| Compound | Symmetry | Case | Theory | Lattice strain perpendicular to the (0001) planes [%] |
|---|---|---|---|---|
| ZrOs2 | P63/mmc | +1.2% biaxial strain in the (0001) plane | r2SCAN meta-GGA | -1.183 |
| PtPdSi | P-62m | -0.5% biaxial strain in the (0001) plane | DFT (PBE) | 0.793 |
| trigonal MgZn3O4 | #156 | (0001) biaxial strain, ε = -3% | DFT (PBE) | 2.738 |
| GeSiO4 | P321 | -2% biaxial strain in the (0001) plane | r2SCAN meta-GGA | 0.616 |
| trigonal CdZnO2 | #156 | (0001) biaxial strain, ε = -1.5% | DFT (PBEsol) | 1.432 |
| InNbS4 | P-6m2 | +2.4% biaxial strain in the (0001) plane | PBE+D3(BJ) | -5.047 |
| trigonal InGa3Se3S | #156 | (0001) biaxial strain, ε = +2.4% | PBE+D3(BJ) | -1.362 |
| hexagonal TlGaSeTe | #187 | (0001) biaxial strain, ε = -1.5% | PBE+D3(BJ) | 1.115 |
| TiMn2 Laves phase | - | (0001) biaxial strain, ε = +1.2% | DFT (PBE) | -1.127 |
| rhombohedral Sc2Se2Te | #160 | (0001) biaxial strain, ε = -1% | PBE+D3(BJ) | 0.546 |
| trigonal Ga6N5P | #156 | (0001) biaxial strain, ε = +1% | DFT (PBEsol) | -0.468 |
| rhombohedral AlIn2GaO6 | #146 | (0001) biaxial strain, ε = -1.5% | DFT (PBE) | 1.253 |
| alpha-NiS | P63/mmc | -1.2% biaxial strain in the (0001) plane | DFT (PBEsol) | 1.236 |
| trigonal La2MgIn9 | #164 | (0001) biaxial strain, ε = -3% | r2SCAN meta-GGA | 1.711 |
| CdCl2-type NiCl2 | R-3m | -3% biaxial strain in the (0001) plane | PBE+D3(BJ) | 2.059 |
| GeSiCSn | P3m1 | -1% biaxial strain in the (0001) plane | DFT (PBEsol) | 0.298 |
| trigonal GaAlNAs | #156 | (0001) biaxial strain, ε = -2% | DFT (PBE) | 1.113 |
| AlB2-type VB2 | P6/mmm | -1% biaxial strain in the (0001) plane | DFT (PBE) | 0.535 |
| trigonal Mo4S5Se3 | #156 | (0001) biaxial strain, ε = -1% | rev-vdW-DF2 | 0.438 |
| trigonal GeSi3O8 | #143 | (0001) biaxial strain, ε = -0.5% | r2SCAN meta-GGA | 0.126 |
| rhombohedral Mn3SnN | #166 | (0001) biaxial strain, ε = +2.4% | DFT (PBE) | -1.240 |
| trigonal Mg2Pt2TlHgSi2 | #156 | (0001) biaxial strain, ε = +1.6% | DFT (PBE) | -1.334 |
| ZrTiN2 | R-3m | +2% biaxial strain in the (0001) plane | DFT (PBEsol) | -1.579 |
| 8H-ZnS | P63mc | +0.8% biaxial strain in the (0001) plane | r2SCAN meta-GGA | -0.453 |
| rhombohedral Ga2PSb | #160 | (0001) biaxial strain, ε = -3% | r2SCAN meta-GGA | 1.359 |
| trigonal W2S3Se | #156 | (0001) biaxial strain, ε = -1.2% | PBE+D3(BJ) | 0.404 |
| KBBF (KBe2BO3F2) | #155 | (0001) biaxial strain, ε = -1.5% | DFT (PBE) | 1.621 |
| trigonal InAlN2 | #156 | (0001) biaxial strain, ε = +4.5% | DFT (PBEsol) | -3.308 |
| GaAl2PAs2 | P3m1 | -2.4% biaxial strain in the (0001) plane | DFT (PBEsol) | 1.284 |
| hexagonal Ti3Pb | #194 | (0001) biaxial strain, ε = +2.4% | r2SCAN meta-GGA | -1.668 |
| rhombohedral Pb2SeTe | #166 | (0001) biaxial strain, ε = +1% | DFT (PBE) | -1.012 |
| trigonal Mo2Se3Te | #156 | (0001) biaxial strain, ε = +0.5% | PBE+D3(BJ) | -0.213 |